DFT results

In2SnAs3 [Imm2]
functional: r²SCAN+rVV10
absorption of a small sphere in water (400 to 700 nm): 8.8 μm²/μm³
absorption of a small sphere in water (700 to 1350 nm): 7.7 μm²/μm³